compound, case, theory, remark, result
gaseous Rh(MeCp)(CO)⁺, "doublet, cation of: carbonyl(methylcyclopentadienyl)rhodium", ωB97X-D3(BJ), -, net Hirshfeld charge on the Rh atom 0.46 e; Hirshfeld charge of the methylcyclopentadienyl group 0.42 e; net Hirshfeld charge on coordinated CO 0.11 e; Hirshfeld ρ_s(Rh) 0.66; MeCp spin population (Hirshfeld) 0.28; Hirshfeld spin density on the CO ligand 0.06
a shorted capacitor of tetragonal (P4mm) KNbO3 (001) between NbO2-ended SrNbO3(001) electrodes, "17 cation planes thick, ending in KO, cubic perovskite SrNbO3 strained to fit the film, abrupt single-domain model, polarity named as it started", r²SCAN+rVV10, "not checked against measurements; the film lost most of its polarization as it relaxed; sensitive to the k-mesh; carriers spilled into the film in r2SCAN+rVV10, so barriers and fields reflect a pinned band edge, not the interface; rough, as the potential in the film isn't linear", D at the film center 8.5 μC/cm2
elementary step *SiI2N(C(CH3)(NCH(CH3)2))(CH(CH3)2) → *SiIN(C(CH3)(NCH(CH3)2))(CH(CH3)2) + *I on the Ni/Si termination of NiSi(111), -, harmonic transition-state theory on RPBE//rev-vdW-DF2, "the surface itself rearranges; the saddle has no imaginary mode on a rigid slab; close to its periodic image, so may depend on the cell's size", log10 of the reverse reaction rate per site in s⁻¹ at unit coverages and 300 °C 8.7
HfO2 in the amorphous state, "reaction Hf-O + H2O → Hf-OH + H-O of one molecule with one Hf-O bond, lowest found in a search over such bonds", PBE0-D3(BJ) on r²SCAN+rVV10 geometries, "barely checked against measurements; a learned potential made the glass; probably about 0.2 eV too low, to judge by coupled cluster on molecules; the search is unsure in glasses with a metal; the molecule may have easier ways to react; the attacked bond doesn't fully break", E(TS) − E(free molecule) − E(empty glass) -0.99 eV
decomposition of adsorbed CHCCH to adsorbed CHC and adsorbed CH on the Ir(111) surface, -, r²SCAN+rVV10//rev-vdW-DF2, the same calculation in rev-vdW-DF2 missed its lab check, activation energy (E_a) relative to the adsorbed reactant state 1.29 eV
sellaite (magnesium fluoride), "substitutional sulfur on the fluorine site, with the pure elements as reservoirs", HSE06, not checked against measurements, ΔE_f(q = 0) with the Fermi energy at the VBM 7.30 eV; ΔE_f(q = -1) with the Fermi energy at the VBM 12.94 eV
m-ZrO2(-111) fluorinated to 18.0 F per nm², "reaction Zr* + 4 F* + 2 H2(g) → Zr vacancy + ZrH2F2(g) + 2 HF(g) at a top Zr atom (originally bonded to already come out onto the surface, 6.4 Å from its site, and has 6 F), in a rebuilt form of the surface, 1.33 nm² cell", r²SCAN+rVV10, "this method missed its lab check on which materials etch; the surface has many rebuilt forms, and lower ones may exist; the surface is metastable, as it has a lower form", overall ΔE per removed atom 7.16 eV
the aqueous cleavage of the Si-N bond of Si(NH2)2F-NHSiH3 (a cluster model of silicon nitride) by HF, "2 further explicit waters, etchant at 1 mol/L, associative path", ωB97M-V/C-PCM//B3LYP-D4, this method missed its lab check, "G_rel of the reactant complex (RC) at 25 °C, with the infinitely separated reactants set to zero 33.4 kJ/mol; Gibbs free energy of the first intermediate (adduct) relative to the separated reactants at 25 °C -46.4 kJ/mol; Gibbs free energy change from the free reactants to the second transition state (formation of the Si–O bond and 2 hydrogen transfers) at 25 °C 13.1 kJ/mol; ΔG of the second intermediate vs. separated reactants (adduct, 25 °C) -78.2 kJ/mol; relative Gibbs energy of intermediate 3 (adduct, 25 °C, separated reactants = 0) -17.9 kJ/mol; free energy of the H-transfer transition state TS4 relative to the isolated reactants at 25 °C -19.8 kJ/mol"
Ta_4 cluster adsorbed on Al(111), unreacted with the surface, r²SCAN+rVV10, this method missed its lab check; rests on an intact structure that is metastable against reacting with the surface, energy of the heaped or upright form less the flat-lying form 0.90 eV
clean Ru(0001), "reaction Ta(NMe2)5 → C10H29N5Ta* + H* (by C-H scission; Ta(NMe2)5 = pentakis(dimethylamido)tantalum) at a full inhibitor layer of aniline (bound by aniline → C6H6N* + ½ H2; 1.9 per nm²), 1.57 nm² cell", r²SCAN+rVV10, "not checked against measurements; a product has no bond to the surface, and might desorb", reaction energy from the separated reactants to the adsorbed products -0.51 eV
wurtzite-phase AlN (0001) layer between two grounded Ni-terminated NiAl (001) contacts, "8 cation planes thick, CsCl-type NiAl strained to fit the film, abrupt single-domain model, at the interface that the polarization points away from", r²SCAN+rVV10, not checked against measurements; the electrode is strained by up to 6.0%, N_contacts/A for N(film)–Ni(electrode) 13.7 per nm²; minimum distance between N in the film and Ni in the electrode 1.90 Å; mean contact distance between the film's nitrogen and the electrode's nickel atoms 1.99 Å; N_contacts/A for Al(film)–Ni(electrode) 15.4 per nm²; minimum distance between Al in the film and Ni in the electrode 2.55 Å; mean contact distance between the film's aluminum and the electrode's nickel atoms 2.77 Å
the reaction AlH3F* → AlH2F* + H* on W(110), -, rev-vdW-DF2, this method missed its lab check, activation energy (E_a) relative to the adsorbed reactant state 0.05 eV
*Al(CH3)Cl → *Al(CH3) + *Cl on the Al/Ir-terminated IrAl(110) facet, -, harmonic transition-state theory on rev-vdW-DF2, this method missed its lab check on barriers, log10 of the forward rate coefficient in s⁻¹ at 200 °C 10.5; log10 of the forward rate coefficient in s⁻¹ at 300 °C 10.8; log10 of the forward rate coefficient in s⁻¹ at 400 °C 11.1; log10 of the reverse reaction rate per site in s⁻¹ at unit coverages and 300 °C 11.0
gaseous LaH(NHMe)2, name: hydridobis(methylamido)lanthanum, ωB97X-D3(BJ), -, net Hirshfeld charge on the La atom 0.85 e; Hirshfeld charge q of the H atom bonded only to the central La -0.31 e; Hirshfeld charge on each methylamido ligand -0.27 e
O vacancy decorated with two H atoms in amorphous InGaZnO4 quenched at 3 K/ps, "mean over sites, Fermi level at the conduction band minimum, against ½O2 and ½H2", HSE06, a learned potential made the glass; not checked against measurements, E^f (q = +2) 2.87 eV; E^f (q = 0) 3.91 eV
V_O with added N near the a-HfO2/a-InGa3Zn2O8 interface, 0.2 Å into the amorphous HfO2 from interface 1, HSE06, one site in one model; the glass itself may hold the carrier; the passivant doesn't stay bonded at the defect; includes a wider rearrangement of the stack; this method missed its lab check, (+4/+3) charge transition level above the a-InGa3Zn2O8 VBM 1.98 eV
pristine α-Al2O3(0001), "reaction Al(OiPr)* + iPrOH(g) → Al(OiPr)2* + H* (on O) at a top Al atom (originally bonded to 3 O), 1.37 nm² cell", HSE06-D3(BJ)//r²SCAN+rVV10, not checked against measurements, energy change on ligand uptake -2.73 eV
clean Mo(110), "reaction C4H10O3P* → C4H9* + HO3P* at a full inhibitor layer of butylphosphonic acid (bound by BuPO3H2 → PC4H10O3* + ½ H2; 5.9 per nm²), 1.54 nm² cell", r²SCAN+rVV10, a structure isn't fully relaxed; other bonds change too, d_TS(P–C) of the bond cleaved in the reaction 2.56 Å; lower bound on the imaginary frequency of the transition state 123 cm⁻¹
bare TiN (100) substrate, "C atom (bonded to 3 H and Si; one of 3 alike) of intact adsorbed SiMe3(OEt), coverage 0.86 per nm²", RPBE ΔSCF on r²SCAN+rVV10 geometries, "its lab check passed, but had no case like this; the hole is probably overscreened in this small cell", "C 1s binding energy (referenced to the Fermi level, calibrated to one measured line) 285.62 eV"
an O vacancy in amorphous In-Ga-Zn oxide (In:Ga:Zn = 1:4:1), 174-atom sample no. 1, r2SCAN, a learned potential made the glass; not checked against measurements; corrected for the glass's own relaxation; a lower path may be missing, "long-range migration enthalpy E_m from the ground-state site, q = +2 2.05 eV"
gaseous AlH2Cl, name: chlorodihydridoaluminium, ωB97M-V//ωB97X-D3(BJ), -, "positive-ion energy change on relaxing from the neutral's geometry -0.31 eV; ΔE_relax (anion, neutral geometry → anion geometry) -0.44 eV"
gas-phase dissociative ionization e⁻ + nPrSH → CH2CH2SH + CH3⁺ + 2 e⁻, parent molecule: 1-propanethiol, ωB97M-V//ωB97X-D3(BJ), not checked against measurements, thermodynamic energy threshold E_thr at 0 K 13.50 eV
a-In-Ga-O (cation ratio In:Ga = 3:1), "In atom (bonded to 6 O; 3.72 Å from the defect) at interstitial H (charge +1; as a hydroxyl; nearest metals In at 2.6 Å, In at 2.6 Å, Ga at 2.8 Å, In at 2.8 Å and In at 3.2 Å)", r2SCAN, "such values missed their lab check, which had only other elements; a learned potential made the glass; includes a lasting rearrangement of the glass; the sign means little, as η is near 1", C_Q(¹¹⁵In) 112 MHz; η_Q 0.94
H-terminated Ge(110) (one H per surface Ge atom), "etch step (*Ge)(*GeH)2GeH + HF(g) → (*GeH)2GeHF + *GeH (HF breaking the Ge-Ge back bond), 1.36 nm² cell", transition-state theory on r²SCAN+rVV10, this method missed its lab check on barriers, common logarithm of the rate in s⁻¹ per empty site for crossing the barrier from the gas at 1 Torr and 25 °C -23.2; common logarithm of the rate in s⁻¹ per empty site for crossing the barrier from the gas at 1 Torr and 250 °C -11.9; common logarithm of the rate in s⁻¹ per empty site for crossing the barrier from the gas at 1 Torr and 600 °C -5.7; log₁₀ of the surface reaction rate constant k (s⁻¹) from the adsorbed state at 25 °C -16.7
conversion of the ring species cyclo[CH2CH2CH2CHCH]* to cyclo[CH2CH2CHCHCH]* with release of H* onto Rh(111), -, harmonic transition-state theory on rev-vdW-DF2, this method missed its lab check on barriers, log10 of the forward rate coefficient in s⁻¹ at 200 °C 9.8; log10 of the forward rate coefficient in s⁻¹ at 300 °C 10.3; log10 of the forward rate coefficient in s⁻¹ at 400 °C 10.7; log10 of the reverse reaction rate per site in s⁻¹ at unit coverages and 300 °C 6.8; log10 of the fraction of gas-phase collisions with the surface that lead to reaction at 300 °C 0.0
bare RuAl (110) substrate, "surface Ru atom (bonded to 6 Al and 4 Ru, and to O of the adsorbate; level with the adsorbate-free surface's top heavy atom; one of 2 alike) beside adsorbed atomic O, coverage 1.00 per nm²", r²SCAN ΔSCF on r²SCAN+rVV10 geometries, "its lab check passed, but had no case like this; its calibration, in a metal, may not carry over", "Ru 3d5/2 binding energy (referenced to the Fermi level, calibrated to one measured line) 279.05 eV"
Si(100)-(2×1) with H-saturated dimers (1 H on each dimer Si), "recoil ejection of Si from the surface, kick along the outward normal to the Si atom, which has 4 Si-Si bonds to the surface and lies 2.61 Å below the highest atom, 1.18 nm² cell at 0 K", HSE06 on r²SCAN geometries, the same calculation in r2SCAN missed its lab check on differences between elements' cohesive energies, unrelaxed removal energy of neutral Si (all atoms fixed) 9.27 eV
gas-phase ligand-exchange reaction HfCl4 + SiH2Cl2 → HfHCl3 + SiHCl3, -, PBE0-D3(BJ)//ωB97X-D3(BJ), not checked against measurements, heat of reaction ΔH at 298 K 105.1 kJ/mol
tetragonal (P4mm) PbTiO3(001) sandwiched between SrO-terminated SrVO3(001) electrodes under short-circuit conditions, "17 cation planes thick, ending in TiO2, cubic perovskite SrVO3 strained to fit the film, abrupt single-domain model", r²SCAN+rVV10, "not checked against measurements; carriers spilled into the film in r2SCAN+rVV10, so barriers and fields reflect a pinned band edge, not the interface", zero-field polarization P_z of the local structure in the middle of the film 65.7 μC/cm2
TiF4(NH3) → TiF4 + NH3 (gas phase), -, PBE0-D3(BJ)//ωB97X-D3(BJ), not checked against measurements, bond cleavage energy at 0 K 0.73 eV
second transition state in the aqueous cleavage of the Si-C bond of Si(OH)3-CH2SiH3 (a cluster model of SiC or SiCO) by F⁻, "6 further explicit waters, etchant at 1 mol/L, associative path; at this point: Si-C breaks and H transfer", ωB97M-V/SMD//B3LYP-D4, -, WBI(Si–C_leaving) 0.15; partial charge on the central Si from IAO population analysis 1.95 e; intrinsic atomic orbital (IAO) charge of the departing carbon -1.22 e
gaseous propionic acid (EtCOOH), "C atom (bonded to 2 H and 2 C), isolated molecule", PBEsol ΔSCF on r²SCAN+rVV10 geometries, -, "C 1s BE (vs. E_vac, one-point calibration to experiment) 291.46 eV; C 1s XPS peak shift in binding energy, referenced to C with 4 bonded H neighbours in CH4 vapour 0.62 eV"